Q: What does PBEsol give for the Va_Cl[0] defect in ordered Ba2AsCl0.5I0.5 (space group P2/m) (32-atom supercell)?
A: The net spin moment of the cell is 1 μB and the largest spin moment on one atom is 0.021 μB.

Task: estimate the TASK result for the Pr_Ce defect in CsCeCuS3 (cesium cerium copper sulfide) (space group Cmcm) (sublattice concentration 1/6).
Answer: net spin moment of the cell 1 μB and largest spin moment on one atom 1.515 μB

Q: What does PBEsol give for the Ga_Co defect in intermetallic CoAl11 (space group P-3m1) (sublattice concentration 1/4) (remark: doubtful)?
A: The net spin moment of the cell is 0.746 μB.

Task: estimate the TM result for Cr substituting for Hf in cubic Hf3N4 (space group I-43d) (1 in 12).
Answer: net spin moment of the cell 2 μB and largest spin moment on one atom 1.999 μB

Q: What does mBEEF give for a neutral Li vacancy in LiF2H (space group P63/mmc) (32-atom cell)?
A: The net spin moment of the cell is 1 μB and the largest spin moment on one atom is 0.122 μB.

Q: What does rVV10 give for the Fe_Hf defect in 1T-HfS2 (space group P-3m1) (sublattice concentration 1/9)?
A: The net spin moment of the cell is 2 μB and the largest spin moment on one atom is 1.846 μB.

Task: estimate the r2SCAN result for the Ge_P defect in F2 K1 O2 P1 (space group Pnma) (sublattice concentration 1/4).
Answer: net spin moment of the cell 1 μB and largest spin moment on one atom 0.442 μB

Task: estimate the N12 result for the Au_Hg defect (site 3 of 3) in Hg3 Se1 Te5 Zn3 (space group Pm) (sublattice concentration 1/6) (remark: doubtful).
Answer: net spin moment of the cell 0.381 μB and largest spin moment on one atom 0.046 μB

Task: estimate the r2SCAN result for the Co_Pd defect (site 1 of 3) in intermetallic Pd2Au3Cu (space group C2/m) (sublattice concentration 1/12) (remark: doubtful).
Answer: net spin moment of the cell 2.877 μB and largest spin moment on one atom 2.420 μB

Q: What does r2SCAN give for the Cd_B defect in B1 C4 Cs1 N4 (space group C2/c) (sublattice concentration 1/4)?
A: The net spin moment of the cell is 1 μB and the largest spin moment on one atom is 0.112 μB.

Task: estimate the r2SCAN result for the Ti_Mn defect in intermetallic MnCu2In (space group Fm-3m) (sublattice concentration 1/8) (remark: doubtful).
Answer: net spin moment of the cell 29.23 μB

Task: estimate the r2SCAN result for the As_O defect (6-fold site) in Ba3SrNb2O9 (barium strontium niobium oxide) (space group P-3m1) (sublattice concentration 1/18) (remark: doubtful).
Answer: net spin moment of the cell 0.125 μB and largest spin moment on one atom 0.057 μB

Q: What does PBEsol give for the Na_Hg[0] defect in NaHgSe (sodium mercury selenide) (space group C2/m) (24-atom supercell)?
A: The net spin moment of the cell is 1 μB and the largest spin moment on one atom is 0.261 μB.

Q: What does MGGAC give for C substituting for O (site 1 of 2) in Mg2SiO4 (space group P-3m1) (1 in 24)?
A: The net spin moment of the cell is 2.004 μB and the largest spin moment on one atom is 0.827 μB.

Task: estimate the optB86b-vdW result for the Sb_Hg defect (site 3 of 3) in ordered Mg0.125Cd0.5Hg0.375S (space group P3m1) (sublattice concentration 1/9) (remark: doubtful: the moment doesn't fit the electron count, so bands are partly filled on this k-mesh).
Answer: net spin moment of the cell 0.556 μB and largest spin moment on one atom 0.135 μB

Q: What does HSE06 give for the Cd_In defect (site 1 of 2) in Ge1 In2 O6 Zn1 (space group R3) (sublattice concentration 1/8)?
A: The net spin moment of the cell is 1 μB.